First-principles data

Compound & Case & Method & Remark & Result \\
\hline
low-density a-InGaZnO$_{4}$ (5.53 g/cm³) with interstitial O & site hosting a peroxo group at defect charge 0, one O having Zn and In neighbors at 1.96 and 2.13 Å respectively, its partner three In at 2.18, 2.24 and 2.33 Å & HSE06 (relaxed in HSE06) & a learned potential made the glass; not checked against measurements, and a related check on crystals missed; the RPA puts such levels lower in energy; one site in one model; includes a lasting rearrangement of the glass & (2−/0) charge transition level below the CBM 0.95 eV \\
O_i in a-In-Ga-O (In:Ga = 1:5) & site where it relaxes to a peroxide ion at charge 0, O bonded to Ga (1.87, 2.12 Å) and its partner O to Ga (1.89 Å) & DD-PBE0 & a learned potential made the glass; not checked against measurements, and a related check on crystals missed; one site in one model; includes a lasting rearrangement of the glass & (2−/0) charge transition level below the CBM 2.08 eV; (2−/0) charge transition level above the VBM 2.38 eV \\